At the r²SCAN level, In2Nb4O11 in R-3c shows a magnetic moment of 0.00 μB/atom.
According to r²SCAN, ordered Ge₀.₅Si₂.₅P₂ in Imm2 has a magnetic moment of 0.00 μB/atom.
At the r²SCAN level, MgIn₂Se₄ (magnesium indium selenide) in I4̄ shows a magnetic moment of 0.00 μB/atom.
According to r²SCAN+rVV10, BeSO₄ (beryllium sulfate) in P4̄3n has a magnetic moment of 0.00 μB/atom.
According to r²SCAN, L11 PtAg has a magnetic moment of 0.00 μB/atom.
According to HSE, Ca₃SnS₄ in Pm3̄m has a magnetic moment of 0.00 μB/atom.
According to GGA-PBEsol, Zr₂CuP₂ in P6₃/mmc has a magnetic moment of 0.00 μB/atom.
At the r²SCAN level, NaAcS2 in R-3m shows a magnetic moment of 0.00 μB/atom.
At the r²SCAN level, AgPt₃O₆ in Cmmm (remark: the magnetic order is undecided) shows a magnetic moment of 0.06 μB/atom.
According to rev-vdW-DF2, PtP₂S₇ in C2 has a magnetic moment of 0.00 μB/atom.
According to r²SCAN, PbTeO3 in Cc has a magnetic moment of 0.00 μB/atom.
According to r²SCAN, CsBrCl₄ in P1̄ has a magnetic moment of 0.00 μB/atom.
At the r²SCAN+rVV10 level, Rb2NaBiF6 in Fm-3m shows a magnetic moment of 0.00 μB/atom.
At the r²SCAN level, K₂B₆H₆ (potassium hexahydro-closo-hexaborate) in Fm3̄m shows a magnetic moment of 0.00 μB/atom.
At the r²SCAN+rVV10 level, KSb(BF₄)F₃ in R3m shows a magnetic moment of 0.00 μB/atom.
According to r²SCAN, CaPdF₄ in I4₁/a has a magnetic moment of 0.00 μB/atom.